{"formula": "TaCrAlC", "sg": "P-6m2", "xc": "DFT (PBEsol)", "lowest zone-centre optic mode frequency (negative when imaginary) [cm-1]": 71.65}
{"formula": "ordered Cd0.4Zn0.6Te0.1S0.3Se0.6", "sg": "Pm", "xc": "N12", "ΔEf [eV atom⁻¹]": -0.57}
{"formula": "Cs2CaCdI6", "sg": "P-3m1", "case": "(10-10)-oriented surface, d_slab = 21.4 Å", "xc": "hybrid DFT (HSE06)", "mean nearest-neighbour distance [Å]": 3.236, "film thickness (nucleus to nucleus) [Å]": 19.56, "smallest interatomic separation [Å]": 2.953}
{"formula": "TaSn3S4Se4", "sg": "Pm", "case": "2D sheet, 2-layer-thick film", "xc": "r²SCAN+D3(BJ)", "electron work function [eV]": 5.53}